First-principles data

formula	symmetry	case	functional	remark	result	expt.
zinc-blende aluminium arsenide	-	(110) in-plane biaxial strain of +1.5%	HSE	-	theoretical lowest direct bandgap 2.562 eV	unstrained AlAs (F-43m): smallest direct gap = 3.13 eV
SrNiTeO6	P312, trigonal	-	HSE	-	theoretical lowest direct bandgap 3.261 eV	-
ZnAsP	Cm, monoclinic	constrained to the HgAsP lattice	HSE	-	theoretical lowest direct bandgap 0.616 eV	-
CdZnSeTe	R3m, rhombohedral	+1.6% (10-10) biaxial strain, out-of-plane dimension fixed	HSE	-	theoretical lowest direct bandgap 1.447 eV	-
K3Ta2BiO9	P-3m1, trigonal	(0001) in-plane biaxial strain of +0.75%	r²SCAN	-	theoretical lowest direct bandgap 2.127 eV	-
B6P2AsSb3	P3m1, trigonal	-	HSE	-	theoretical lowest direct bandgap 1.188 eV; harmonic average of the effective mass of holes over crystal directions 0.297 m_e	-
InGa2P3	P3m1, trigonal	(0001) in-plane biaxial strain of +0.8%	DD-PBE0	-	theoretical lowest direct bandgap 1.441 eV	-
ZrIrZnIn	F-43m	-	HSE	doubtful	theoretical lowest direct bandgap 1.375 eV	-
CuAlS2 (copper aluminum sulfide)	P6_3/mmc, hexagonal	under uniaxial strain of -1.2% in the [11-20] direction	r2SCANh	-	theoretical lowest direct bandgap 2.604 eV	unstrained CuAlS2 (chalcopyrite, I-42d): band gap = 3.49 eV
normal spinel magnesium aluminum oxide	-	under uniaxial strain of -4.5% in the [111] direction	HSEsol	-	theoretical lowest direct bandgap 7.019 eV	-
Mg2Si2P3Sb	C2, monoclinic	-	HSE	-	theoretical lowest direct bandgap 1.621 eV; harmonic average of the effective mass of holes over crystal directions 0.313 m_e	-
3C-SiC	F-43m	+2.25% shear strain between [110] and [001]	HSE	-	theoretical lowest direct bandgap 5.687 eV	unstrained SiC (cubic, F-43m): smallest direct gap = 6.0 eV (300 K)